First-principles data

MACE-MPA-0 (machine-learned potential) predicts that V8Pd (I4/mmm, no. 139) (remark: without LO-TO splitting) has a highest Γ-point phonon frequency of 264 cm-1.
DFT (PBEsol) gives CdRhPdZn (F-43m, no. 216) (lattice parameters set to MgRhPdZn values) (remark: without LO-TO splitting) a highest Γ-point phonon frequency of 232 cm-1.
DFT (r2SCAN) predicts that BaSnTe2 (R-3m, no. 166) (remark: without LO-TO splitting) has a highest Γ-point phonon frequency of 115 cm-1.
DFT (PBEsol) predicts that Cd2Mg2STe3 (P3m1, no. 156) (remark: without LO-TO splitting) has a highest Γ-point phonon frequency of 287 cm-1.
PET-OMat-S (machine-learned potential) predicts that LaNi4Zn2 (I4/mmm, no. 139) (remark: without LO-TO splitting) has a highest Γ-point phonon frequency of 254 cm-1.
rigid-ion Morse (force field) predicts that strontium zinc oxide (R-3m, no. 166) (remark: doubtful: it relaxed to a cell whose proportions differ from the given one's by over 8%; without LO-TO splitting) has a highest Γ-point phonon frequency of 792 cm-1.
DFT (PBEsol) gives MgCuZn (Pm, no. 6) (remark: without LO-TO splitting) a highest Γ-point phonon frequency of 301 cm-1.
hybrid DFT (HSE06) predicts that YZrF6 (Fm-3m) (+1% uniaxial strain along [110]) (remark: without LO-TO splitting) has a highest Γ-point phonon frequency of 558 cm-1.